DFT results

Q: What does DD-r2SCAN give for a C_i center in monoclinic HfO2 [#14] (μ_tot(q = 0) = 0 μB, μ_tot(q = -1) = 1 μB, q = 0 in a metastable atomic configuration) (remark: a lower electronic state was found; one charge is never the lowest (negative U); such values missed their lab check)?
A: The relaxation energy (charge 0, from the geometry of charge -1) is 1.56 eV, the Huang Rhys factor (charge 0, from the geometry of charge -1) is 44, the effective phonon energy (charge 0, along the 0/-1 configuration coordinate) is 32 meV, the relaxation energy (charge -1, from the geometry of charge 0) is 1.50 eV, the Huang Rhys factor (charge -1, from the geometry of charge 0) is 39 and the effective phonon energy (charge -1, along the 0/-1 configuration coordinate) is 35 meV.

Task: estimate the r2SCAN result for interstitial Si in alpha-quartz SiO2 [P3221] (net spin 0 μB at charge +4 and 1 μB at charge +3, in a metastable form at charge +3) (remark: one charge is never the lowest (negative U); an unsure charge correction; from an extrapolated curve; such values missed their lab check).
Answer: relaxation energy (charge +3, from the geometry of charge +4) 3.01 eV